Computed values

[PBEsol ΔSCF on r2SCAN+rVV10 geometries] (101) surface of α-cristobalite SiO2 with a single-silanol density of 4.9 nm⁻², C atom (in C13H17O4Zr; bonded to 3 C and Zr) of the adsorbed product of the step O-Zr(MeCp)2(OMe)* + O3 → O-Zr(MeCp)(OMe)(MeCpO3)* (earlier: Zr(MeCp)2Me(OMe) binds at O-H and loses Me as CH4), coverage 0.61 per nm² (remark: not checked against measurements; the product may have lower forms): core-level C 1s binding-energy shift (relative to C bonded to 3 C and Zr in gaseous Zr(MeCp)2Me(OMe)) = 0.86 eV